First-principles data

At the PBEsol on HSE06 geometries level, a P-for-Si substitution paired with a B-for-Si substitution in quartz (SiO2) (P3221) (charge -1, spin 1/2, about C1 symmetry, nucleus: O with 1 P at 1.61 Å and 1 Si at 1.62 Å, 1.61 Å from the atom with the most spin, the lower in isotropic coupling's size of 2 such) (remark: this charge is never the stable one) shows a ¹⁷O Fermi contact term of -25.0 MHz, an anisotropic part b of the ¹⁷O hyperfine interaction (A∥ = a_iso + 2b) of -3.35 MHz, an electric quadrupole interaction constant eQV_zz/h of O-17 of -7.45 MHz and a ∫(ρ↑ − ρ↓) dV over the atom's Voronoi cell of 0.023 electrons.